Simulation summary

| compound | space group | case | functional | remark | ionization energy [eV] |
|---|---|---|---|---|---|
| WMoS2Se2 | Cm | sheet, 3 layers | HSE06@PBE | doubtful | 5.11 |